Simulation summary

* tetragonal SrPtCuAs₂ (P4/nmm, tetragonal): r²SCAN formation energy per atom -0.77 eV atom⁻¹
* (1 1 0) tetragonal Ca₂Mg₃La surface (P4/mmm, tetragonal), 11.0 Å slab: HSE (remark: doubtful: it includes the strain energy of another functional's geometry) specific surface energy 0.65 J m-2
* (1 0 0) tetragonal Ru₂CuAl₃ surface (P4/nmm, tetragonal), 6.3 Å slab: SevenNet-l3i5 (machine-learned potential) specific surface energy 1.82 J m-2
* tetragonal SrCu₂AsSb (P4/nmm, tetragonal), Sn atom occupying a Sb lattice site (Sn_Sb), substituted fraction x = 1/8: vdW-DF-C09 average DOS within approximately ±0.4 eV of the Fermi level 0.350 states/eV per atom
* tetragonal ScRu₂Ge₂ (I4/mmm, tetragonal), neutral Ge self-interstitial (Geᵢ), supercell of 25 atoms: LAK average DOS within approximately ±0.4 eV of the Fermi level 0.423 states/eV per atom
* tetragonal ordered LaGa₀.₅Al₃.₅ (P4mm, tetragonal), neutral Ga self-interstitial (Gaᵢ), supercell of 30 atoms: HSE average DOS within approximately ±0.4 eV of the Fermi level 0.398 states/eV per atom
* orthorhombic ordered K₀.₅Na₀.₅BiTi₂O₆ (Amm2, orthorhombic), Ge atom occupying a Bi lattice site (Ge_Bi) (site 2 of 2), substituted fraction x = 1/4: r²SCAN total magnetic moment per cell 0.999 μB, largest local spin magnetic moment μ_spin 0.340 μB
* (1 0 0) orthorhombic Sc₂MnRh₃ surface (Cmmm, orthorhombic), 6.5 Å slab: HSEsol electron work function 4.18 eV
* monoclinic InNbO₄ (P2/c, monoclinic), Hg atom occupying an In lattice site (Hg_In), substituted fraction x = 1/4: GGA-PBEsol substitution energy E_sub 4.76 eV
* hexagonal TiAg₂ (P6/mmm, hexagonal), In atom occupying an Ag lattice site (In_Ag), substituted fraction x = 1/18: GGA-PBEsol substitution energy E_sub -0.63 eV
* orthorhombic Ca₃Mg₂In₃ (Immm, orthorhombic): r²SCAN formation energy per atom -0.39 eV atom⁻¹
* trigonal Nb₃WSi₂C₆ (P3m1, trigonal), neutral Si vacancy (V_Si) (site 1 of 2), 36-atom supercell, elemental reference states: SOGGA11 (remark: doubtful: it includes the strain energy of another functional's geometry) E_form 4.51 eV
* rhombohedral CoPdNi₃ (R3m, rhombohedral): MACE-MPA-0 (machine-learned potential) K_0 199 GPa
* monoclinic ordered Hg₀.₅Zn₀.₅S₀.₂₅Te₀.₇₅ (Cm, monoclinic): GGA-PBEsol (remark: without LO-TO splitting) ω_max(Γ) 270 cm-1
* triclinic GaAl₂PSb₂ (P1, triclinic): HSE calculated largest spacing between adjacent energy levels near the Fermi level 0.866 eV, calculated gap between the highest occupied and lowest unoccupied levels 0.866 eV
* (0 0 1) orthorhombic CaPdAs₂ surface (Cmcm, orthorhombic), 9.3 Å slab: HSE03 (remark: doubtful: it includes the strain energy of another functional's geometry) specific surface energy 0.64 J m-2